Calculated properties

Rb2TeBrCl3I2 in Cm
functional: HSE
computed band gap: 2.66 eV

(10$\bar{1}$1) intermetallic Nb$_3$W$_2$Mo$_2$ surface in #166, 7.7 Å thin film
functional: HSE
computed band gap: 0.00 eV

(010) intermetallic LaYCo$_2$ surface in #38, 6.0 Å thin film
functional: HSE
computed band gap: 0.00 eV

In2S3 in R-3c, (10-10) surface, 5.7 Å film
functional: sX-LDA
computed band gap: 2.52 eV
experiment: bulk In2S3 (β, I41/amd): band gap 2.0 eV

(001) CrB-type manganese monoboride surface, 8.8 Å thin film
functional: GGA-PBEsol
computed band gap: 0.00 eV
experiment: bulk MnB (Pnma): band gap 0 eV (a metal, no gap)

alpha-quartz SiO2 in P3221, (0001) surface, 9.1 Å film
functional: r²SCAN
computed band gap: 4.41 eV
experiment: bulk SiO2 (quartz, P3121): band gap 9.0 eV (approximate)

(010) intermetallic La$_2$RhSn$_4$ surface in #38, 11.5 Å thin film
functional: optB88-vdW
computed band gap: 0.00 eV

La$_3$NiSi$_3$ (lanthanum nickel silicide) in #44, (010) face, 10.8 Å thin film
functional: r²SCAN
computed band gap: 0.00 eV

(100) intermetallic Ba$_2$Au$_5$Ga surface in #107, 16.3 Å thin film
functional: HSE
computed band gap: 0.00 eV

L12 Pd$_3$Cu
functional: HISS
computed band gap: 0.00 eV

V8Au2AlSiB4 in Imm2
functional: HSE
computed band gap: 0.00 eV

(010) HgZn$_4$SeTe$_4$ surface in #8, 6.4 Å thin film
functional: HSE
computed band gap: 2.38 eV

intermetallic PtHg$_4$Cu$_3$ in #47
functional: LDA
computed band gap: 0.00 eV

intermetallic NiSnBi, film with its surfaces parallel to the (11$\bar{2}$0) planes, slab thickness of about 8 Å, indexed in the ordered cell, Sn atoms nearest the surface replaced with Sb
functional: HISS
computed band gap: 0.00 eV

Nb$_6$Mo$_5$Ge (niobium molybdenum germanide) in #71, (001) face, 20.3 Å thin film
functional: HSE
computed band gap: 0.00 eV

BaAu3Si in R3m, (11-20) surface, 10.1 Å film
functional: GGA-PBEsol
computed band gap: 0.00 eV

Zr2ZnIn in P4/mmm, (110) surface, 4.3 Å film
functional: HSE
computed band gap: 0.00 eV

α-WB in I41/amd, (100) surface, 7.8 Å film
functional: HSE
computed band gap: 0.00 eV
experiment: bulk WB (I41/amd): band gap 0 eV (a metal, no gap)

silver tricyanomethanide (AgC$_4$N$_3$) in #46, two-dimensional structure, layer number N = 1
functional: HSE06+D3(BJ)
computed band gap: 4.71 eV

Ru2CoNi in P-6m2, (11-20) surface, 7.8 Å film
functional: OFR2
computed band gap: 0.00 eV

(100) TiCoGeSi surface in #31, 5.7 Å thin film
functional: GGA-PBEsol
computed band gap: 0.00 eV

(110) intermetallic CaY$_2$Ru surface in #123, 4.8 Å thin film
functional: HSE
computed band gap: 0.00 eV

intermetallic Co$_3$Pt$_2$Ni$_4$ in #12
functional: HSE
computed band gap: 0.00 eV

Sc$_4$SbTe$_3$S in #8
functional: HSE
computed band gap: 0.00 eV